With HSE06@PBE, we obtain for the (010) ordered Hf$_{0.5}$Zr$_{0.5}$O$_{2}$ surface (No. 7) (10.1 Å thick film) a computed smallest direct gap of 5.302 eV.

Calculations on the (10-10) surface of RhPt (R-3m) (3.9 Å film) with PBEsol yield a density of states within about 0.2 eV of the Fermi level of 1.921 states/eV per atom.

With vdW-DF-cx, we obtain for the (010) surface of Ba3Al2Si2 (Immm) (5.1 Å film) a computed band gap of 0.00 eV.

Calculations on the point defect $\mathrm{F_{C}}$ in a sheet of carbon (site fraction 1/32) with PW91 (remark: doubtful) yield a work function of 4.88 eV.

Calculations on the point defect $\mathrm{Cl_{O}}$ (2-fold site) in PTO (No. 35) (-2.4% biaxial strain in the (110) plane, 1/24 doping) with PBE (remark: doubtful) yield a net spin moment of the cell of 0.100 μB and a largest spin moment on one atom of 0.011 μB.

With HSE06@PBE, we obtain for the (11$\bar{2}$0) ordered Mg$_{0.5}$Cd$_{0.5}$S$_{0.5}$Se$_{0.5}$ surface (No. 156) (16.7 Å thick film) a computed band gap of 2.97 eV.

Calculations on a neutral Mo-on-Ta antisite in NbTaMo2 (I4/mmm) (under -3% of biaxial strain in the (001) plane, 32-atom cell, from the pure elements) with LDA (remark: doubtful: it includes the strain energy of another functional's geometry) yield a defect formation energy of 0.18 eV.

With HSE06@PBE, we obtain for the (010) Ge$_{2}$N$_{2}$O surface (No. 36) (5.8 Å thick film) an electron affinity of 4.58 eV.